- α-Al2O3 in R-3c, Ca on Al's site next to Ge on Al's site, charge +1, spin 1/2, about C1 symmetry, nucleus: Al with 6 O at 1.84 to 1.98 Å, 1.87 Å from the atom with the most spin: PBEsol on HSE06 geometries ²⁷Al nuclear quadrupole coupling constant (NQCC) -1.29 MHz, Voronoi spin population of the atom -0.003 electrons
- wurtzite aluminum nitride, B_Al–Ca_Al complex, charge 0, spin 1/2, about Cs symmetry, nucleus: Al with 4 N at 1.82 to 1.91 Å, 1.91 Å from the atom with the most spin, mean of 2 alike: DD-PBE0 on HSE06 geometries ²⁷Al nuclear quadrupole coupling constant (NQCC) 5.54 MHz, Voronoi spin population of the atom 0.000 electrons